DFT results

Within HSE06 hybrid DFT, trigonal Ba3HfTi2O9 in P-3m1, #164 is found to have a calculated energy band gap of 3.67 eV.